Calculated properties

formula  symmetry  system  functional  remark  result
Cu(100), with half a layer of Cl in fourfold hollows (c(2×2))  -  recoil ejection of CuCl from the surface, whole CuCl group kicked away from the surface along its normal, ligands shared with neighbours included, 8 Cu-Cu, 1 Cu-Cl and 3 Cl-Cu surface bonds, Cu 1.66 Å below the topmost atom, 1.01 nm² slab cell at 0 K  r2SCAN  this method missed its lab check on differences between elements' cohesive energies  frozen-atom removal energy (to take neutral CuCl far away with every atom frozen) 4.55 eV
6-layer MoS₂ multilayer stacked AbA BcB CaC AbA BcB AbA from the bottom up  -  sites labeled bottom to top, uppercase for anions and lowercase for cations  LDA  not checked against measurements  lattice constant (fixed at the lone layer's) 3.120 Å; electrostatic potential step (vacuum above minus below) -249.5 mV; out-of-plane 2D polarization (positive upward) -2.209 pC/m
In-Ga-Zn oxide (amorphous, 1:3:6 metal atomic ratio)  -  Zn atom (with a share of the trapped electrons; neighbours O at 1.96, 2.02 and 2.03 Å; nearest metal Zn at 2.40 Å; 1.83 Å from the defect) at an O vacancy holding one H (charge -1; as H on metal; the missing O was bonded to 4 Zn; nearest metals Zn at 1.6 Å, Zn at 1.8 Å, Zn at 1.8 Å, Zn at 2.3 Å and Zn at 3.1 Å)  LAK on r2SCAN geometries  such values missed their lab check; a learned potential made the glass; metals trap two of the electrons, and in HSE06 such forms are almost never as stable as charge +1  quadrupole coupling C_Q of ⁶⁷Zn 21.8 MHz; field-gradient asymmetry η 0.52
O dangling bond, one Si back-bond, near the SiO₂/Si(111) interface  -  within non-crystalline SiO₂, 4.2 Å from interface no. 1  HSE06  one site in one model; one charge is only metastable; the defect moves or rebonds away from this site; a nearby site is lower; a lower state of another sort isn't counted; its rebonding leaves an atom further out short of a bond; this method missed its lab check  transition level above valence band of Si (0/-1) 2.35 eV
zinc-blende gallium arsenide  -  (N_As + Zn_Ga) complex, charge -1, atom: Zn with 1 N at 2.12 Å and 3 As at 2.51 Å, part of the defect  PBEsol ΔSCF on r2SCAN geometries  such values missed their lab check, which had only other elements; one k-point can split like atoms by about 0.3 eV  core-level Zn 2p binding-energy shift (relative to Zn on Ga's site at charge -1) 0.14 eV
initially bare Si(100), with buckled dimers (p(2×2)), after adding 13.5 F per nm²  -  one impact of a neutral 5 eV Cl atom, incident along the normal, aimed at a point 0.1 Å from the highest Si atom, on a line that passes 1.30 Å from F 0.8 Å above the top and 1.50 Å from F 0.6 Å above the top, slab at 0 K, depths below the host's highest atom, negative above it  r2SCAN molecular dynamics  one trajectory, not a mean  depth of the projectile (at 1.3 fs) -3.81 Å; depth of the projectile (at 13.2 fs) -3.18 Å; depth of the projectile (at 25.1 fs) -2.56 Å; depth of the projectile (at 42.4 fs) -1.90 Å; depth of the projectile (at 44.7 fs) -1.86 Å; depth of the projectile (at 74.3 fs) -2.10 Å
ordered Hf₀.₅Zr₀.₅O₂  P2₁  Mn_Hf, ordered alloy  DD-RSH-CAM  less sure for a partly filled d or f shell; a charge may not be stable; the carriers may be the host's own; this method missed its lab check  transition level above valence band (+2/+1) 1.10 eV; transition level below conduction band (+2/+1) 5.62 eV; transition level above valence band (-2/-3) 6.58 eV; transition level below conduction band (-2/-3) 0.14 eV
wurtzite GaN  P63mc  interstitial Ir, charge +2, spin 1/2, about Cs symmetry, nucleus: N with 4 Ga at 1.89 to 1.95 Å, 4.05 Å from the atom with the most spin  HSE06  this charge is never the stable one  net p spin on the atom (in its PAW sphere) 0.028 electrons